Formula; Space group; System; Theory; Remark; Lower end of the stable charge-state range [e]
m-ZrO2; -; manganese in an interstitial position; DFT-HSE06; "a lower state may be missing; this method missed its lab check"; -1
GaAl7N8; Cm, #8; bismuth substitutional on gallium, alloy with ordered site occupancies; DFT-HSE06; a charge may not be stable; -2
cubic BAs; -; molybdenum in an interstitial position; r2SCAN with HSE06 band edges; a lower state may be missing; 0.00
In4AsP3; P-43m, #215; carbon in an interstitial position, alloy with ordered site occupancies; DD-RSH-CAM; "a lower state may be missing; this method missed its lab check"; 0.00
rhombohedral AlF3; -; carbon in an interstitial position; DD-RSH-CAM; "a lower state may be missing; a further charge may be stable; this method missed its lab check"; -2
CuAu-ordered GaAlAs2; P-4m2; interstitial Ag, an ordered alloy; r2SCAN with HSE06 band edges; "a lower state may be missing; the guest may have taken a host atom's site"; -1
α-BeO; -; ruthenium substitutional on beryllium; r2SCAN with HSE06 band edges; a further charge may be stable; -4
InP; -; chromium in an interstitial position; r2SCAN+rVV10 with HSE06 band edges; "a lower state may be missing; a further charge may be stable"; 0.00